layer of (100)-oriented o-Hf₀.₅Zr₀.₅O₂ with an amorphous SiO₂ underlayer, Zr atom (bonded to 7 O at 1.99 to 2.70 Å; 6.2 Å from the defect's centre; 1.3 Å into the orthorhombic Hf0.5Zr0.5O2 from the interface) at interstitial H (charge +1; 2.1 Å into the amorphous SiO2 from the interface) in a stack
functional: hybrid DFT (HSE06)
remark: one small model of the interface; the alloy is an ordered stand-in
zirconium partial atomic charge (IAO scheme, ground state): 1.66 e

amorphous SiO₂ capped with amorphous ZrO₂, Zr atom (bonded to 7 O at 1.98 to 2.39 Å; 2.9 Å from the defect's centre; 0.9 Å into the amorphous ZrO2 from the interface) at an O vacancy (charge +1; spin moment 1 μB; 2.8 Å into the amorphous ZrO2 from the interface) in a stack
functional: hybrid DFT (HSE06)
remark: one small model of the interface; includes a wider rearrangement of the stack; atoms move off their sites
zirconium partial atomic charge (IAO scheme, ground state): 1.45 e